Crystal; Space group; Functional; Result
strontium hexafluoroplumbate (SrPbF6); P42/mcm; r2SCAN; magnetic moment 0.00 μB per atom
Th4Ce4La3; I4/mmm; r2SCAN; "shear modulus 26 GPa; Young's modulus 64 GPa"